Computed values

Formula	Symmetry	measured	Theory	Remark	top zone-centre optical mode [cm^-1]
Tl2Te5	I4/m	-	DFT-LDA	without LO-TO splitting	157
rutile titania	P4₂/mnm	highest zone-centre phonon = 826 cm⁻¹ (rutile, Raman-active B2g mode)	DFT (PBEsol)	without LO-TO splitting	795
Sn2GeC	Pm	-	PET-OMat-S (machine-learned potential)	without LO-TO splitting	927
MgAuP	P6̄2m	-	PET-OMat-S (machine-learned potential)	without LO-TO splitting	299